DFT (LDA) gives Sr2SbTaO6 (Fm-3m) (P = 6 GPa) (remark: doubtful: it includes the strain energy of another functional's geometry) an enthalpy relative to the R-3 structure of 123.5 meV/atom.